Computed values

Formula, System, Functional, Remark, Result
TiBr4 adsorbed on a β-Si3N4(0001) surface terminated with 6.0 NH2 nm⁻² and 6.0 NH nm⁻², molecularly adsorbed at 0.67 per nm², r2SCAN+rVV10, -, "q_ads (Bader, net) -0.19 e; VL shift upon adsorption 1.33 eV"
SiCl4 adsorbed on the hydroxylated anatase TiO2 (001) surface (4.7 terminal OH nm⁻²), molecularly adsorbed at 0.78 per nm², r2SCAN+rVV10, the real surface's reconstruction is left out, "q_ads (Bader, net) 0.14 e; VL shift upon adsorption 0.18 eV"
RhCl(PF3) adsorbed on Rh(111) precovered with 4.0 CO per nm², 1.01 nm² cell, rev-vdW-DF2, -, total net Bader charge summed over the adsorbate atoms -0.15 e; work function shift upon adsorption -0.32 eV; highest-frequency harmonic mode of the adsorbate 819 1/cm
GaCl3 on hydroxylated monoclinic HfO2(-111) with 2.3 terminal and 2.3 bridging OH per nm², molecularly adsorbed at 0.76 per nm², r2SCAN+rVV10, -, "q_ads (Bader, net) -0.07 e; VL shift upon adsorption 0.79 eV"
"trimethyl(pyrrolidino)silane adsorbed on dried amorphous SiO2, with strained, exposed Si and 1.4 free OH per nm²", "coverage 0.69 per nm², intact", r2SCAN+rVV10, "one small patch, and a learned potential made the glass; the surface is metastable, as it has a lower form", "q_ads (Bader, net) 0.08 e; VL shift upon adsorption -1.17 eV"
SiH2(NHtBu)2 adsorbed on bare Mo(110), molecularly adsorbed at 0.65 per nm², r2SCAN+rVV10, "at best metastable, as a reacted form is lower in r2SCAN+rVV10", "q_ads (Bader, net) -0.63 e; Δφ upon adsorption -1.26 eV"
CH3CHCH adsorbed on the Al/Co-terminated CoAl(110) surface, -, rev-vdW-DF2, -, total net Bader charge summed over the adsorbate atoms -0.78 e; change in work function due to adsorption of one adsorbate per 0.91 nm² -0.43 eV; highest-frequency harmonic mode of the adsorbate 3008 1/cm
SiN(CH3)2 adsorbed on Si/Ti-terminated C54-TiSi2(131) (axes a < b < c), -, rev-vdW-DF2, -, total net Bader charge summed over the adsorbate atoms -0.28 e; change in work function due to adsorption of one adsorbate per 1.11 nm² -0.40 eV; highest-frequency harmonic mode of the adsorbate 3014 1/cm